Computed values

Formula & Case & Method & Remark & ¹⁷O quadrupole coupling constant (C_Q) [MHz] \\
\hline
underdense amorphous InGaZnO$_{4}$ of density 5.53 g/cm³ & O atom (bonded to 2 In and 1 Ga; 3.31 Å from the defect) at interstitial H (charge +1; as a hydroxyl; nearest metals In at 2.6 Å, Ga at 2.6 Å, In at 3.0 Å, Ga at 3.0 Å and Zn at 3.5 Å) & LAK on r2SCAN geometries & such values missed their lab check; a learned potential made the glass; includes a lasting rearrangement of the glass & 4.24 \\